Simulation summary

When the initial uptake of tetrakis(ethylmethylamido)hafnium with no inhibitor on pair of bare Cu(111) and, as its reference, amorphous InGaZnO4 with 6.9 OH/nm² (precursor at 10 Pa) is calculated with transition-state theory on r2SCAN+rVV10 (no better than guessing on published processes) (remark: this method missed its lab check on sticking probabilities; first steps on ideal surfaces, not a film's selectivity; one patch of a glass that a learned potential made; the slab has a lower form; this approach missed its lab check on selectivity; uptake on Cu(111) may be too high; uptake on InGaZnO4 may be too high), the log10 uptake rate on Cu(111) minus log10 uptake rate on InGaZnO4 at 150 °C is 0.0, the log10 uptake rate on Cu(111) minus log10 uptake rate on InGaZnO4 at 250 °C is 0.0 and the log10 uptake rate on Cu(111) minus log10 uptake rate on InGaZnO4 at 350 °C is 0.0.